Compound  Symmetry  System  Method  Remark  Result
Sc₆IrAg₅  #12  neutral scandium on the silver site (Sc_Ag) (site 2 of 3), 36-atom cell  DFT-PBEsol  -  average DOS within approximately ±0.4 eV of the Fermi level 0.944 states/eV per atom
MnSnSe₄  -  two-dimensional crystal  DFT (LDA)  -  average DOS within approximately ±0.4 eV of the Fermi level 0.339 states/eV per atom; spin polarization around the Fermi energy -21.60 %; maximum spin magnetic moment on a single atom 2.721 μ_B
Fe₂Pt₅Ni₇  #123  zinc incorporated on the nickel sublattice (Zn_Ni) (site 3 of 4), 14.3% Zn  PBEsol+SOC  -  average DOS within approximately ±0.4 eV of the Fermi level 1.216 states/eV per atom; total spin magnetic moment of the cell 10.3 μ_B; maximum spin magnetic moment on a single atom 2.813 μ_B; max. abs. orbital moment on a single atom 0.072 μ_B
Ti4BiN2S  P-6m2  neutral Ti vacancy (site 2 of 2), 32-atom cell  hybrid DFT (HSE06)  -  average DOS within approximately ±0.4 eV of the Fermi level 0.413 states/eV per atom
HfRhPdSn  F-43m  -  r2SCAN+rVV10  -  average DOS within approximately ±0.4 eV of the Fermi level 0.542 states/eV per atom
Hf₂Zr₅TaN₈  #1  carbon incorporated on the nitrogen sublattice (C_N) (site 8 of 8), 1 in 16  DFT-PBEsol  -  average DOS within approximately ±0.4 eV of the Fermi level 0.268 states/eV per atom
AuAg₂  #139  copper incorporated on the silver sublattice (Cu_Ag), 1 in 18  DFT-PBEsol  -  average DOS within approximately ±0.4 eV of the Fermi level 0.268 states/eV per atom
CaNi₄O₈  #166  fluorine incorporated on the oxygen sublattice (F_O) (site 1 of 2), 1 in 16  DFT-PBEsol  doubtful: the moment doesn't fit the electron count, so bands are partly filled on this k-mesh  average DOS within approximately ±0.4 eV of the Fermi level 0.497 states/eV per atom; spin polarization around the Fermi energy 45.84 %; total spin magnetic moment of the cell 4.834 μ_B; maximum spin magnetic moment on a single atom 1.252 μ_B
Cr3GaN  R-3m  Cd substituting for Ga, 1 in 7  DFT-PBEsol  -  average DOS within approximately ±0.4 eV of the Fermi level 1.064 states/eV per atom
La₂MnIr₃P₄  #115  -  hybrid DFT (HSE06)  -  average DOS within approximately ±0.4 eV of the Fermi level 0.324 states/eV per atom
Sn5TeSe5  P-1  S substituting for Se (site 1 of 3), 1 in 15  DFT (LDA)  -  average DOS within approximately ±0.4 eV of the Fermi level 0.418 states/eV per atom
Ti₄MoBi  #12  lead incorporated on the bismuth sublattice (Pb_Bi), 1 in 6  DFT-PBEsol  -  average DOS within approximately ±0.4 eV of the Fermi level 0.903 states/eV per atom